Computed values

TASK gives Al4 Ge1 O4 (No. 36) an optical transition energy (median) of 7.662 eV.